Within a mean-field microkinetic model on r2SCAN+rVV10//rev-vdW-DF2 (worse than guessing on published processes), Pt growth on Pt(111) by thermal ALD with sequential exposures to Pt(CH$_{3}$)$_{2}$(1,5-COD) and H$_{2}$ (doses: 10 Pa for 2 s then 100 Pa for 10 s, with 5 s purges, cod: 1,5-cyclooctadiene) (remark: this model missed its lab check; the precursor already loosens a ligand as it lands; the model has no sink for the precursor's carbon, so any that stays limits growth; self-limited growth) is found to have a net growth per cycle of platinum at a deposition temperature of 300 °C of 0.89 atoms/nm² and a net growth per cycle of platinum at a deposition temperature of 400 °C of 2.8 atoms/nm².